{"compound": "HfZrN2", "space_group": "P-6m2", "method": "v2-sregTM", "density of electronic states g(E) within roughly 0.4 eV on either side of the Fermi level [states/eV per atom]": 0.256}